Simulation summary

DFT-r2SCAN run on reduced-density amorphous InGaZnO₄ (ρ = 5.53 g cm⁻³), Zn atom (bonded to 4 O; 2.90 Å from the defect) at interstitial H (charge -1; as a hydroxyl; nearest metals In at 2.5 Å, Ga at 2.6 Å, In at 2.8 Å, In at 2.8 Å and Zn at 2.9 Å) (remark: such values missed their lab check; a learned potential made the glass; it may ionize in a larger cell; metals trap two of the electrons, and in HSE06 such forms are almost never as stable as charge +1) finished: C_Q(⁶⁷Zn) = 28.2 MHz, EFG tensor asymmetry = 0.16
DFT-PBEsol run on wurtzite AlN with Ca on 8.33% of the cation sites and Ti on 8.33% of the cation sites, (0001) film at +2% biaxial strain, one quasi-random Al40Ca4Ti4N48 cell, single domain (remark: the same calculation in r2SCAN+rVV10 missed its lab check) finished: effective thin-film piezoelectric coefficient d33,f (substrate-clamped, along the surface normal) = 10.57 pm/V